DFT results

According to r2SCAN+rVV10, RbLiHgCl4 (I-4) has a formation energy per atom of -1.60 eV/atom.
According to DFT (r2SCAN), Na4AuTeO6 (C2/m) has a formation energy per atom of -1.42 eV/atom.
At the r2SCAN+rVV10 level, ThGeF8 (P21/m) shows a formation energy per atom of -3.56 eV/atom.
At the r2SCAN+rVV10 level, cubic Laves phase GdMn2 shows a formation energy per atom of -0.02 eV/atom.
According to DFT (PBE), CaRu2Ge2 (I4/mmm) has a formation energy per atom of -0.49 eV/atom.
At the r2SCAN+rVV10 level, Cs3La3Sb4 (I-43d) shows a formation energy per atom of -0.68 eV/atom.
At the DFT (r2SCAN) level, Y3Si2O6Cl5 (C2/m) shows a formation energy per atom of -3.08 eV/atom.
According to r2SCAN+rVV10, CsPr2Ag3Te5 (Cmcm) has a formation energy per atom of -1.07 eV/atom.
At the r2SCAN+rVV10 level, TaS8 (P1) shows a formation energy per atom of -0.36 eV/atom.
According to DFT (r2SCAN), SmMoO3 (Pnma) has a formation energy per atom of -2.79 eV/atom.
At the r2SCAN+U level, Ba2NiIrO6 (Fm-3m) shows a formation energy per atom of -2.00 eV/atom.
According to r2SCAN+rVV10, BiBO3 (Pna21) has a formation energy per atom of -2.00 eV/atom.
At the DFT (PBE) level, FeRu (P63/mmc) shows a formation energy per atom of 0.11 eV/atom.
At the r2SCAN+rVV10 level, bismuth oxysulfide (Amm2) shows a formation energy per atom of -1.05 eV/atom.
According to DFT (PBE), BaI8 (C2/m) has a formation energy per atom of -0.59 eV/atom.
According to r2SCANh, Ba2PdO3 (Immm) has a formation energy per atom of -2.21 eV/atom.
According to HSEsol, Ag2SnTe2 (P4/nmm) has a formation energy per atom of -0.18 eV/atom.
According to rev-vdW-DF2, Cs2SnGeF6 (Pm) has a formation energy per atom of -2.59 eV/atom.
At the DFT (r2SCAN) level, LaGa2(BO3)3 (P321) shows a formation energy per atom of -2.66 eV/atom.
According to DFT (r2SCAN), CaAgFeF6 (R-3) has a formation energy per atom of -2.77 eV/atom.
At the DFT (r2SCAN) level, Re2SiC2 (I4/mmm) shows a formation energy per atom of 0.57 eV/atom.
At the r2SCAN+U level, Ba2CoO3(O2) (Cmcm) shows a formation energy per atom of -2.02 eV/atom.
At the r2SCAN+rVV10 level, Be2As2O7 (R-3) shows a formation energy per atom of -1.82 eV/atom.
According to DFT (PBE), Y2ScB4N (R-3m) has a formation energy per atom of -0.90 eV/atom.